D019 Ti3Sn (P63/mmc), +2% biaxial strain in the (0001) plane; DFT (PBEsol); E(ε) − E(0): 9.225 meV/atom; average in-plane normal stress (+ tensile, − compressive): 4.395 GPa